Q: What does r2SCAN give for ZrTaRu in Cmcm?
A: The C11 is 351 GPa, the C12 is 107 GPa, the C13 is 136 GPa, the C22 is 309 GPa, the C23 is 144 GPa and the C33 is 325 GPa.

Task: estimate the r2SCAN result for Cu2PtAl in I-4m2.
Answer: average Bader charge of Cu -0.07 e, average Bader charge of Pt -1.84 e and average Bader charge of Al 1.98 e

Q: What does r²SCAN+rVV10 give for RbHgAsSe3 in P2_1/m?
A: The average Bader charge of Rb is 0.81 e, the average Bader charge of Hg is 0.36 e, the average Bader charge of As is 0.65 e and the average Bader charge of Se is -0.61 e.

Q: What does r²SCAN+rVV10 shifted to the HSE06 gap give for Tl2UBr6 in P-1?
A: The index of refraction at 589 nm along a principal axis tilted 27° from b is 1.98, the n (λ = 589 nm, E at 5° to a) is 2.00 and the refractive index (589 nm, nearly ⊥ ab plane) is 2.01.

Q: What does r2SCAN give for Pt5InAs in P4/mmm (remark: metallic, and in good metals electrons carry most of the heat)?
A: The κ_e at 300 K (Wiedemann–Franz, PBEsol+SOC) is 44 W/(m K), the bulk-to-shear modulus ratio is 3.19, the P-wave velocity V_P is 4.21 km s⁻¹, the transverse sound velocity is 1.98 km s⁻¹, the average speed of sound is 2.23 km s⁻¹, the Debye temperature (Θ_D) is 261 K and the κ_L,min is 0.70 W/(m K).

Q: What does r2SCAN give for TaNi2Ru in I4/mmm?
A: The wavelength of the reflectance dip is 610 nm and the dip reflectance is 56 %.

Q: What does r2SCAN give for Fe2Pd6Zn in Fmmm?
A: The volume is 14.3 Å^3/atom.

Q: What does r²SCAN + spin-orbit coupling give for Ta5VSn2 in P-4m2?
A: The magnetic anisotropy constant K is -1.51 MJ/m³ and the anisotropy energy E_ani is -1.4 meV per magnetic atom.

Q: What does r2SCAN give for YZnIn in P-6m2?
A: The average interband contribution to Im(ε) in the 800–2500 nm range is 20.

Task: estimate the r²SCAN+rVV10 result for CeNBr in P4/nmm.
Answer: electron DOS mass m_de 31 m0, effective DOS N_c (T = 300 K) 4.3e+21 per cm³, energy separation to the next conduction band 0.00 eV, hole effective mass 2.0 m0, density of states effective mass of holes 8.1 m0 and effective valence band density of states (300 K) 5.8e+20 per cm³

Q: What does HSE06 give for CeAgAsO in P4/nmm?
A: The theoretical band gap is 0.00 eV.

Q: What does r2SCAN give for ScRhB4 in Cmmm?
A: The L* is 73, the CIELAB red-green coordinate a* is -1, the yellowness (b*) is -4 and the C* is 4.